DFT results

At the DFT (PBEsol) level, α-polonium(3 1 1) surface (thickness t = 6.0 Å) shows a surface energy of 0.33 J/m2.

At the r2SCAN+D3(BJ) level, ZnPS₃ in P1̄ shows a mean electron mass of 0.73 m_e.

According to r2SCAN meta-GGA, the point defect V_Tc× in TcCsCl₆ in R3̄m (32 atoms per supercell) has a density of states within about 0.4 eV of the Fermi level of 1.179 states/eV per atom.

According to PET-OMat-S (machine-learned potential), V₅Ti in C2/m (remark: without LO-TO splitting) has a top optical phonon of 240 cm-1.

According to PET-OMat-S+D3(BJ) (machine-learned potential), the (110) surface of K3BP2 in C2/c (6.2 Å film) has a surface energy of 0.37 J/m2.

According to optPBE-vdW, Sn2TiPtS4Te4 in Cm has a volume of 27.5 Å³/atom.

At the r2SCAN+SOC level, the point defect Hᵢ× in InHf₄N₃ in P6₃/mmc (48 atoms per supercell) (remark: doubtful) shows a density of states within about 0.4 eV of the Fermi level of 0.245 states/eV per atom.

According to DD-r2SCANH, the point defect Sc_Hf in SnHfO₄ in I4̄m2 (substituted fraction x = 1/5) has a calculated gap between filled and empty levels of 0.000 eV, a net spin moment of the cell of 1 μB and a largest spin moment on one atom of 0.294 μB.

According to r2SCAN meta-GGA, a neutral Co vacancy (next to 6 Al, 6 Co and 2 Ge) in Co4Al3Ge in Pmmm (32-atom cell) (remark: doubtful) has a density of states within about 0.4 eV of the Fermi level of 0.321 states/eV per atom, a spin polarisation near the Fermi level of 16.64 %, a net spin moment of the cell of 2.373 μB and a largest spin moment on one atom of 0.880 μB.

At the r2SCAN meta-GGA level, In₂CuPd₈(1 0 0) surface in C2/m (thickness t = 6.7 Å) shows a work function of 4.44 eV.

At the DFT (PBEsol) level, Al₅PAsSb₃(0 1 0) surface in Imm2 (thickness t = 8.4 Å) shows an ionization energy of 4.85 eV.

According to HISS+SOC, SnIn₂SrO₆ in R3̄ has a calculated band gap of 4.85 eV.

According to DFT (PBEsol), the point defect C_Ge× (site 1 of 4) in Ge₂Si₃C₂ in Cm (42 atoms per supercell) has a density of states within about 0.4 eV of the Fermi level of 0.152 states/eV per atom.

At the r2SCAN meta-GGA level, a (1 1 0)-oriented surface of VN (vanadium nitride) in I4₁md (thickness t = 7.5 Å) shows an ionization energy of 3.16 eV.

At the MS1 level, MoWTa₂Se₈ in P3m1 shows a density of states within about 0.4 eV of the Fermi level of 0.346 states/eV per atom.

According to r2SCAN+rVV10, a neutral W vacancy (next to 6 Nb and 2 W) in Nb3W5 in Im-3m (32-atom cell) has a density of states within about 0.4 eV of the Fermi level of 0.611 states/eV per atom.